DFT results

Crystal & Case & Method & Remark & Largest local magnetic moment (spin contribution) [Bohr magnetons] \\
\hline
α-cristobalite SiO2 & neutral hydrogen interstitial, cell size N_atoms = 24 & GGA-PBEsol & doubtful & 0.251 \\